B impurity at the hcp Ru (112̄1)[11̄00] symmetric tilt GB, interstitial dopant, areal concentration 2.39×10¹⁸ m⁻²
functional: r2SCAN
min. B-Ru interatomic distance, d_min: 1.96 Å
Q_Bader of solute B: -0.07 e
segregation-induced normal expansion of the grain boundary, relative to the undecorated boundary: 0.15 Å